First-principles data

When hydrogen in an interstitial position adjacent to a silicon vacancy defect in α-quartz silicon dioxide (space group P3$_2$21) (charge -2, spin 1/2, about C1 symmetry, nucleus: O with 2 Si at 1.58 to 1.87 Å, 2.3 Å from the atom with the most spin) is calculated with HSE06, the net p spin on the atom (in its PAW sphere) is 0.059 electrons.